First-principles data

According to DFT-r2SCAN, MgIrPdZn (F-43m, No. 216) has a real part of the relative permittivity at 633 nm of -6.8 and an Im(ε) at 633 nm of 18.